First-principles data

Within RPBE//r²SCAN+rVV10, the etch step (*O)2Si(CH3)2 + HCl(g) → (*O)2SiCl(CH3) + CH4(g) (HCl replacing CH3) on a-SiO2 with 4.1 Si-CH3 groups/nm² (attack on the 1.84 Å bond of the Si with pre-reaction bonds to O (1.64, 1.65 Å) and C (1.84, 1.85 Å), in a cell of 1.45 nm²) (remark: not checked against measurements; one patch of a glass that a learned potential made; one site of one small amorphous model) is found to have a reactant adsorption energy (negative if bound) of -0.03 eV. the gas-phase dissociation CoCl(tmeda)⁺ → CoCl + tmeda⁺ (tmeda: tetramethylethylenediamine) was studied in ωB97M-V//ωB97X-D3(BJ) (remark: not checked against measurements; the double hybrid and the other functionals disagree), where its dissociation energy at 0 K equals 3.83 eV. Within r²SCAN+rVV10, the etch step (*N)3Si(NH2) + H2O(g) → (*N)3Si(OH) + NH3(g) (H2O replacing NH2) on a-Si3N4 surface at coverages of 4.3 nm⁻² for NH2 and 4.3 nm⁻² for NH (at the silicon atom originally bound to nitrogen at 1.73, 1.73, 1.79 and 1.79 Å, with the 1.73 Å bond being cleaved, 1.16 nm² slab model) (remark: not checked against measurements; one patch of a glass that a learned potential made; one site of one small amorphous model; the surface is metastable, as it has a lower form) is found to have a reactant adsorption energy (negative if bound) of -0.77 eV. An O atom (bonded to 1 In and 2 Zn; 2.58 Å from the defect) at interstitial H (charge -1; as H on metal; nearest metals Ga at 1.6 Å, Zn at 2.0 Å, Zn at 2.4 Å, Ga at 3.1 Å and Zn at 3.1 Å) in amorphous InGaZnO4 (cooled at 3 K/ps) was studied in DFT (r2SCAN) (remark: such values missed their lab check; a learned potential made the glass; usually not the lowest form at this charge), where its ¹⁷O quadrupolar coupling constant C_Q equals 2.87 MHz and its EFG tensor asymmetry equals 0.38.